{"formula": "HgAg2GeS4", "sg": "I-4", "xc": "DFT (r2SCAN)", "bulk elastic modulus [GPa]": 60}
{"formula": "Ir4LaGe3P9", "sg": "R3", "xc": "DFT (r2SCAN)", "bulk elastic modulus [GPa]": 169}
{"formula": "LiInTe2", "sg": "Pna21", "xc": "r2SCAN+rVV10", "bulk elastic modulus [GPa]": 27}
{"formula": "AlZnLiS3", "sg": "Cc", "xc": "DFT (r2SCAN)", "bulk elastic modulus [GPa]": 56}
{"formula": "barium hexagallate", "sg": "P6_3mc", "xc": "DFT (r2SCAN)", "bulk elastic modulus [GPa]": 186}
{"formula": "LiMg2AlS4", "sg": "I-4", "xc": "DFT (r2SCAN)", "bulk elastic modulus [GPa]": 55}
{"formula": "Mo5MgO8", "sg": "P2_1/c", "xc": "DFT (r2SCAN)", "bulk elastic modulus [GPa]": 168}
{"formula": "W3O8", "sg": "P2_1", "xc": "r2SCAN+U", "bulk elastic modulus [GPa]": 109}
{"formula": "CuTmAsO", "sg": "P4/nmm", "xc": "DFT (r2SCAN)", "bulk elastic modulus [GPa]": 93}
{"formula": "VY3O6", "sg": "R-3", "xc": "r2SCAN+U", "bulk elastic modulus [GPa]": 159}
{"formula": "TiMn2O6", "sg": "P4_2/mnm", "xc": "DFT (r2SCAN)", "bulk elastic modulus [GPa]": 246}
{"formula": "InCsSb3As", "sg": "P1", "xc": "r2SCAN+rVV10", "bulk elastic modulus [GPa]": 17}
{"formula": "VNbO5", "sg": "Cc", "xc": "r2SCAN+U", "bulk elastic modulus [GPa]": 43}
{"formula": "ZrScC2", "sg": "R-3m", "xc": "DFT (r2SCAN)", "bulk elastic modulus [GPa]": 191}
{"formula": "PdYSi2", "sg": "Cmcm", "xc": "r2SCAN+rVV10", "bulk elastic modulus [GPa]": 124}
{"formula": "InCaF3", "sg": "R3m", "xc": "DFT (r2SCAN)", "bulk elastic modulus [GPa]": 38}